{"compound": "an O vacancy near the interface of amorphous HfO2 on amorphous SiO2", "system": "0.8 Å into the amorphous SiO2 from interface 1", "method": "HISS", "remark": "one site in one model; a metastable level in HSE06; a lower state of another sort isn't counted; the same calculation in HSE06 missed its lab check", "Fermi level above the amorphous HfO2 VBM at which charge states -1 and -2 have equal formation energy [eV]": 5.27}